Simulation summary

* AlZnAu6Ba2 (R-3m, no. 166): r2SCAN meta-GGA EFG Vzz (Au) -21.4 ×10²¹ V/m², (Vxx − Vyy)/Vzz at the Au site 0.33
* Ca6PtTe2 (P-62m): r²SCAN+rVV10 EFG Vzz (Pt) 19.2 ×10²¹ V/m², (Vxx − Vyy)/Vzz at the Pt site 0.10